compound; space group; system; method; mean CLTE, 300 K to 1600 K (MD, universal potential) [ppm/°C]; α_max − α_min among the a, b and c axes (300 K to 1600 K, uMLIP-MD) [ppm/°C]
Ni7O8; Fm-3m; temperature: 1600; PET-OMat; 15.5; 0.0